Calculated properties

Task: estimate the PBE+D3 result for Se (C2/m) (remark: doubtful).
Answer: density of states within about 0.2 eV of the Fermi level 0.251 states/eV per atom

Q: What does DFT-LDA give for NbMoAl6 (P-6m2)?
A: The density of states within about 0.2 eV of the Fermi level is 0.607 states/eV per atom.